Crystal, Symmetry, Theory, Voigt–Reuss–Hill shear modulus [GPa], Young's modulus E in the Hill approximation [GPa], Maximum zone-centre vibrational frequency of the computational cell [cm⁻¹], Voigt-Reuss-Hill Poisson ratio ν_VRH, Polycrystalline P-wave velocity [km/s], Transverse sound velocity v_t of the polycrystalline aggregate [km/s]
Zn5HgS6, P1, rVV10, 30.61, 79.32, 338.6, 0.296, 4.542, 2.446